Crystal & Space group & System & Functional & Remark & Result \\
\hline
MnPt4Ni4 & I4/mmm & - & DFT (r2SCAN) & - & density of states within about 0.2 eV of the Fermi level 0.843 states/eV per atom; spin polarisation near the Fermi level -42.92 %; largest spin moment on one atom 3.673 μB \\
tetragonal BaCu2P2 & P4/nmm & (001) plane strained biaxially by +3% & LDA+SOC & - & density of states within about 0.2 eV of the Fermi level 0.421 states/eV per atom \\
monoclinic Ca4Bi3SbO14 & C2/m & - & SevenNet-l3i5 (machine-learned potential) & - & volume 14.4 Å³ per atom \\
trigonal Ga4Al4Te3SeS4 & P3m1 & under uniaxial strain of -1.5% in the [11-20] direction & SevenNet-0+D3(BJ) (machine-learned potential) & - & energy relative to the unstrained cell 0.791 meV/atom; uniaxial stress, positive in tension -0.695 GPa \\
tetragonal Ta6Mo & I4/mmm & - & SCAN+rVV10 & - & density of states within about 0.2 eV of the Fermi level 1.179 states/eV per atom \\
monoclinic Pd2Ge2TeSe & P21 & - & DFT (LDA) & doubtful: it includes the strain energy of another functional's geometry & formation energy -0.34 eV per atom \\
trigonal GaAl5P6 & P31m & - & DFT-PBEsol & without LO-TO splitting & highest zone-center phonon 435 cm⁻¹ \\
Mn3Sn & P63/mmc & +3.6% shear strain between [0001] and [1-100] & DFT (r2SCAN) & doubtful & energy relative to the unstrained cell 4.048 meV/atom; shear stress 2.161 GPa \\
tetragonal Cs2CrClBr5 & I4mm & (001) plane strained biaxially by -2.4% & DFT-PBEsol & - & magnetic moment 0.24 μB per atom \\
Fe3CoAl4 & P4/mmm & at 8 GPa & WC & - & magnetic moment 0.22 μB per atom \\
tetragonal LaGaOSe2 & P4/nmm & - & PBE0 & - & calculated smallest direct gap 2.570 eV \\
tetragonal YGaPbSi & P4/mmm & - & r²SCAN+SOC & - & density of states within about 0.2 eV of the Fermi level 0.437 states/eV per atom \\